First-principles data

Compound, Case, Method, Remark, Result
amorphous SiO₂ surface model (OH coverage = 4.1 nm⁻²), "band of the O-H stretch of hydrogen-bonded OH bonded to Si (the lower in wavenumber of 2 such; one mode per cell) at the reacting site before the step O-H* + SiH3(NiPr2) → O-SiH3* + HNiPr2, cell area 1.5 nm²", DFT (PBEsol), "not checked against measurements; one small patch, and a learned potential made the glass; rough, from few k-points", "IIR per cell (in-plane, x + y) 2600 km/mol"
otherwise H-terminated Si(111), "band of the antisymmetric deformation of GeH3 bonded to Si (2 modes per cell) at the reacting site after the step GeH4(g) → GeH3* + H* (at two neighbouring top atoms (bare Si and bare Si)), cell area 1.2 nm²", rev-vdW-DF2, not checked against measurements; the product may have lower forms, infrared intensity per cell for polarization perpendicular to the surface 0.0 km/mol
Ge(100)-2×1 saturated with one OH and one H per dimer (OH groups aligned on one side of the row), "band of the skeletal bend at Mo bonded to Cl and three O (the higher in wavenumber of 2 such; one mode per cell) at the reacting site after the step O-H* + MoO2Cl2 → O-MoO2Cl* + HCl, cell area 1.3 nm²", DFT (PBEsol), "not checked against measurements; the product may have lower forms; rough, from few k-points", "IIR per cell (in-plane, x + y) 5.0 km/mol"
"β-Si₃N₄(0001) (NH₂: 6.0 nm⁻², NH: 6.0 nm⁻²)", "band of the skeletal bend at CH bonded to two C and Hf (mixed with the skeletal bend at Hf bonded to five C and three N; bend of CH bonded to two C and Hf; the higher in wavenumber of 2 such; 2 modes per cell) at the reacting site after the step N-H* + HfCp(NMe2)3 → N-Hf(C5H5)(NMe2)2* + HNMe2, cell area 1.5 nm²", rev-vdW-DF2, not checked against measurements; the product may have lower forms, infrared intensity per cell for polarization perpendicular to the surface 0.0 km/mol
fully OH-covered Si-face 4H-SiC(0001) surface (one OH on each surface Si), "band of the bend of OH bonded to Si (the higher in wavenumber of 2 such; one mode per cell), cell area 1.0 nm²", r2SCAN+rVV10, not checked against measurements; an idealized termination, infrared intensity per cell for polarization perpendicular to the surface 400 km/mol
(0001) surface of GaN with three quarters of the outermost gallium atoms bonded to NH₂ and the remainder to NH₃, "band of the Ga-N stretch of NH3 bonded to Ga (3 modes per cell), cell area 1.0 nm²", rev-vdW-DF2, not checked against measurements; the slab has an unscreened polarization field, infrared intensity per cell for polarization perpendicular to the surface 0.7 km/mol
"HfO₂(001) (monoclinic, hydroxylated, 7.6 bridging OH/nm²)", "band of the rock of CH3 bonded to Si (mixed with the antisymmetric Si-C stretch of CH3 bonded to Si; the 2nd highest in wavenumber of 3 such; 2 modes per cell) at the reacting site after the step O-H* + SiMe3(NMe2) → O-SiMe3* + HNMe2, cell area 1.1 nm²", r2SCAN+rVV10, not checked against measurements; the product may have lower forms, infrared intensity per cell for polarization perpendicular to the surface 5.9 km/mol
hydroxylated α-Al₂O₃(0001) surface with 15.3 bridging OH groups per nm², "band of the bend of CH bonded to two C (mixed with the bend of OH bonded to two Al and Hf; the 5th highest in wavenumber of 7 such; one mode per cell) at the reacting site after the step O-H* + Hf(MeCp)2Me(OMe) → O-Hf(MeCp)2(OMe)* + CH4, cell area 1.4 nm²", DFT (PBEsol), "not checked against measurements; the product may have lower forms; rough, from few k-points", "IIR per cell (in-plane, x + y) 17 km/mol"